First-principles data

* MgTiO3 [Cmcm, orthorhombic]: DD-PBE0 calculated band gap 3.6 eV [measured: MgTiO3 (R-3): band gap 3.7 eV (298 K)]
* D019 Ti3Sn: rSCAN calculated band gap 0.0 eV
* MgZnSbN3 [Cm], 2 + 2 superlattice: PBEsol calculated band gap 0.7 eV
* SrCaMg2Cu4 [P4/mmm, tetragonal], (1,1) superlattice: HSE06 calculated band gap 0.0 eV
* AgCuZrS3 [Cmcm, orthorhombic]: PBEsol calculated band gap 0.5 eV
* YAgTe2 [P-3m1, trigonal]: HSE06 calculated band gap 1.2 eV
* rock-salt KCl: QSGW calculated band gap 9.2 eV [measured: band gap 8.5 eV (NaCl structure, approximate value)]
* BaZnO2 [R-3m, rhombohedral]: HSE06 calculated band gap 3.8 eV
* AgAuCu2Co2Sn2 [Pmmm, orthorhombic], (1,1) superlattice: HSE06 calculated band gap 0.0 eV
* Li2SiS3 [Cc]: r²SCAN calculated band gap 3.6 eV
* rock-salt PbSe: PBEsol calculated band gap 0.2 eV [measured: band gap 0.27 eV (approximate)]
* CsSbS2 [R3m, rhombohedral]: r²SCAN calculated band gap 0.9 eV